crystal; space group; case; theory; remark; calculated bandgap [eV]; lab value
neon; P6_3/mmc, No. 194; -; DD-r2SCANH; -; 22.70; Ne (solid, Fm-3m): band gap = 21.4 eV (between occupied and unoccupied single-particle bands)
BaBi2; C2/m, No. 12; -; HSE06; -; 0.00; -
NaAlSe2; I-42d, No. 122; +1.6% strain along [110], no Poisson relaxation; DD-PBE0; -; 4.18; -
C2H6Hg2O6S2; C2/c; at 4.5 GPa; LDA; -; 3.16; -
lead ferrotantalate; Pmm2, No. 25; ε_[001] = +2%, uniaxial; HSE06; not the ground state; 2.35; -
BaAg2GeS3Se; P2_1, No. 4; -; HSE06; -; 1.59; -
RhNiZnGa; F-43m, No. 216; under biaxial strain of +1.2% in the (110) plane; PBEsol+DMFT; -; 0.00; -
ramsdellite titanium(IV) oxide; -; +3% strain along [010], no Poisson relaxation; HSE06; -; 4.04; unstrained TiO2 (anatase, I41/amd): band gap = 3.2 eV (bulk value)
RbAg2AuSe2; C2/m, No. 12; -; r2SCAN-L; -; 1.89; -
AuInS2; P4_2/m, No. 84; under biaxial strain of +0.5% in the (001) plane; r2SCANh; -; 3.69; -
UAgSi; P6_3/mmc, No. 194; -; WC; -; 0.00; -
TiRhPtCu; Pmmm, No. 47; P = 6 GPa; HSE06; -; 0.00; -